compound & space group & system & theory & remark & result \\
\hline
the reaction AlH2(N(CH3)2)* → AlH2* + N(CH3)2* on Al-terminated RuAl(100) & - & - & harmonic transition-state theory on RPBE//rev-vdW-DF2 & - & log10 k_fwd (s⁻¹) at 200 °C 2.2; log10 k_fwd (s⁻¹) at 300 °C 4.1; log10 k_fwd (s⁻¹) at 400 °C 5.4; log10 of the backward rate constant in site⁻¹ s⁻¹ at 300 °C and unit coverages 8.6; log₁₀ of the surface reaction probability per collision from the gas phase at 300 °C 0.0 \\
polar orthorhombic (Pca21) Hf0.5Zr0.5O2 with Ga on 6.25% of the cation sites and compensating vacancies on 1.56% of the O sites & - & (001) film at +2% biaxial strain, one quasi-random Hf15Zr15Ga2O63 cell, single domain, axis 1 the long one and 3 along the polarization as counted from fluorite & DFT (PBEsol) & not checked against measurements & d33,eff of a clamped film along the film normal -5.26 pm/V \\
Y–O bond cleavage in Y(OH)2(H2O)-OY(OH)2(H2O) (a cluster model of Y2O3) by H3PO4 in aqueous solution & - & extra explicit waters: 3, etchant: 1 M, path: new group binds to the metal first & PBE0-D3(BJ)/SMD//B3LYP-D4 & this method missed its lab check; in ωB97M-V/SMD it lies below a neighboring minimum, so is no barrier from that side; includes the metal's uptake of water; the metal may hold too few waters; forms with a further bridge, which can be much lower, were left out & ΔG of TS2 vs. separated reactants (H transfer, 25 °C) -135.9 kJ mol⁻¹ \\
WSi2 & I4/mmm & Ag diffusing by the vacancy mechanism, occupying the W lattice site, associated with a missing W atom & DFT (r2SCAN) & - & silver Bader net charge in the minimum-energy state -0.21 e; μ(Ag) in the lowest-energy state 0.0 μB; ground-state relaxation volume 2.7 Å^3; shortest Ag-Si distance in the lowest-energy state 2.65 Å; shortest Ag-W distance in the lowest-energy state 3.21 Å \\
3C-SiC & - & As substitutional on Si (As_{Si}), N_defect = 1e20 cm^-3, charge state +1, free-carrier scattering omitted & r2SCAN + T-matrix and Boltzmann transport & this method missed its lab check on dopants that give free carriers; the defect's scattering is probably a little low; may not be converged in the phonon mesh & κ_ph at T = 200 K 397 W/m·K; κ_ph at T = 400 K 204 W/m·K; κ_ph at T = 600 K 141 W/m·K \\
Co(cyclo[CCHCHCHCH]) adsorbed on Si-terminated CoSi2(111) precovered with 2.0 Co(Cp) per nm² & - & surface cell area 1.49 nm² & rev-vdW-DF2 & this method missed its lab check on clean surfaces & formation energy w.r.t. Co(s) + CH4(g) + H2(g) 5.19 eV \\
PdAl2 & Fm-3m & - & PBEsol + Boltzmann transport & the same calculation in r2SCAN missed its lab check & resistivity due to electron-phonon scattering at 295 K 6.00 μΩ-cm; resistivity due to electron-phonon scattering at 373 K 7.79 μΩ-cm; resistivity due to electron-phonon scattering at 673 K 14.5 μΩ-cm \\
SiHCl(a) → SiH(a) + Cl(a) on the Cu(111) facet & - & - & r2SCAN+rVV10//rev-vdW-DF2 & the same calculation in rev-vdW-DF2 missed its lab check & E_a from the adsorbed reactant 0.19 eV \\
the reaction Ru(C2H5)Cp(CO)2* → Ru(CH3CH)Cp(CO)2* + H* on Ru(10-11) & - & - & rev-vdW-DF2 & this method puts whole depositions too far uphill & reaction energy with each species adsorbed separately -1.33 eV \\
amorphous InGaZnO4 (cooled at 3 K/ps) & - & Zn atom (bonded to 4 O; 2.64 Å from the defect) at an O vacancy holding one H (charge -1; as H on metal; the missing O was bonded to 2 In and 1 Ga; nearest metals Ga at 1.5 Å, In at 1.8 Å, In at 2.3 Å, Zn at 3.1 Å and Zn at 3.2 Å) & HSE06 on r2SCAN geometries & such values missed their lab check; a learned potential made the glass; it may ionize in a larger cell; metals trap two of the electrons, and in HSE06 such forms are almost never as stable as charge +1 & ⁶⁷Zn quadrupole coupling constant (C_Q) -22.0 MHz \\
amorphous Ga2O3 & - & 108 O atoms, defect-free, quenched sample 2 & DFT (r2SCAN) & such values missed their lab check; a learned potential made the glass & ¹⁷O C_Q magnitude averaged over all sites 4.98 MHz; mean absolute ¹⁷O C_Q of the 3 OM2 sites (M = metal) 5.39 MHz; mean absolute ¹⁷O C_Q of the 93 OM3 sites (M = metal) 5.29 MHz; mean absolute ¹⁷O C_Q of the 12 OM4 sites (M = metal) 2.52 MHz \\
the reaction 2 Al(C2H5)3(g) + 1/2 [Cu(Me-amd)]2(g) → CuAl2(s) + CH3CHNCH3(g) + 6 C2H4(g) + HCN(g) + 7/2 H2(g) & - & Me-amd: N,N'-dimethylacetamidinate & optB88-vdW//rev-vdW-DF2 & this method missed its lab check, putting depositions too far uphill & E_elec(products) − E_elec(reactants) 6.38 eV; Gibbs reaction energy at 200 °C, all gases at 1 bar each -0.46 eV; Gibbs reaction energy at 300 °C, all gases at 1 bar each -1.66 eV; Gibbs reaction energy at 400 °C, all gases at 1 bar each -2.85 eV \\